DFT results

Within HSE06 (CP2K, on a learned potential's structure, auxiliary basis: admm-tz2p), the Na jump along the 143° Si(II)–O–Si(II) linkage (no. 15) in Si(001)/SiO2 interface model B with total charge +1 is found to have an energy change ΔE of the diffusion jump of -0.02 eV. Si migration along O-Si⁴⁺-O at the Si(110)/SiO2 interface under +3.2% strain (model A, around site 1, Si-O-Si angles 125° and 138°) was studied in HSE06, where its formation energy referenced to the atom in crystalline Si equals 3.65 eV. Within BEEF-vdW (VASP, free layers: 2, k points: 12, layers: 7), O/Rh(111) (ε = +1.5%) is found to have an O chemisorption energy at 1/4 ML of -1.87 eV. Within r2SCAN (VASP, on a learned potential's structure, cutoff ev: 450, mesh ang: 32, semicore: True), the Mo Σ17(530) boundary (C in interstitial void no. 2) is found to have an average segregation energy per defect of -2.21 eV. Within r2SCAN (our DFT code, on a learned potential's structure, mesh ang: 45), a Σ17(530) grain boundary in Mo (structure 2) with vacancies at both the loose site and the tight site is found to have an average segregation energy per defect of -3.20 eV and an EGB of 2.088 J/m². a substitutional As dopant on the Si site with 7 Ti and 2 Si neighbours (site 3) in an amorphous Ti0.50(Si,Ge)0.50 contact layer on Si0.5Ge0.5 (sample 2) was studied in r2SCAN (VASP, unrelaxed, k points: 4), where its energy of segregation from the bulk equals -0.82 eV and its electron Schottky barrier shift ΔφBn equals -0.025 eV. Within r2SCAN, the P-segregated Σ5(310) boundary in Ir (interstitial position 1) is found to have an average segregation energy per defect of -2.52 eV and a grain-boundary free volume of 0.810 Å. Within HSE06, the Si hop at the Si(001)/SiO2 interface (model A, entry 25, path B_(Si⁰)–Si³⁺–O, r(Si–Si) = 2.34 Å, θ(Si–O–Si) = 140°) is found to have a formation energy referenced to the atom in crystalline Si of 2.76 eV, an energy change ΔE of the diffusion jump of -0.740 eV and a diffusion barrier of 0.96 eV. Within PET-MAD (a learned potential), the Cu Σ5(310) grain boundary with S at both interstitial site 1 and the loose substitutional site is found to have an average segregation energy per defect of -0.95 eV and a grain-boundary free volume of 1.94 Å. a (21-30) grain-boundary interface in ruthenium was studied in r2SCAN (our DFT code, on a learned potential's structure, mesh ang: 32), where its EGB equals 1.95 J/m². Sb for Si in plane 5 (site 3, with 4 Si as neighbours) at a contact of amorphous Ni0.50Si0.50 on Si, sample 4 was studied in HSE06 (VASP, unrelaxed), where its energy of segregation from the bulk equals -0.67 eV and its electron Schottky barrier shift ΔφBn equals -1.556 eV. Within LDA (CP2K, on a learned potential's structure), a Σ19(116) grain boundary in Mo with S in hole 1 is found to have a resistance-area product of 1.164 fΩ m². the S-on-Ge defect in atomic layer 5 (site 6, next to 1 Ge and 3 Si atoms) of the Si0.5Ge0.5/amorphous Ti0.50(Si,Ge)0.50 junction, wide sample 3 was studied in r2SCAN, where its volume expansion caused by the dopant equals 0.381 Å3, its residual energy after dopant removal equals 0.0013 eV and its unsigned residual change in volume following dopant removal equals 0.36 Å3. Al for Ge in the film (site 15, with 6 Ti, 1 Ge and 1 Si as neighbours) at a contact of amorphous Ti0.50(Si,Ge)0.50 on Si0.5Ge0.5, wide sample 3 was studied in r2SCAN, where its volume expansion caused by the dopant equals -1.22 Å3, its residual energy after dopant removal equals -0.00023 eV and its unsigned residual change in volume following dopant removal equals 0.016 Å3. the +3%-strained Re(1 ML)/Pt(111) surface with adsorbed oxygen was studied in BEEF-vdW (Quantum ESPRESSO, free layers: 2, k points: 12, layers: 4), where its O chemisorption energy at 1/4 ML equals -3.80 eV and its oxygen adsorption energy for the coverage step from 1/4 to 1/2 ML equals -3.56 eV. Within CCSD(T) (PySCF, basis: cc-pV(T+d)Z), the insertion Ga(CH3) + H3C–SiH3 → H3C–Ga(CH3)–SiH3 is found to have an energy change of the reaction of -55.59 kJ/mol.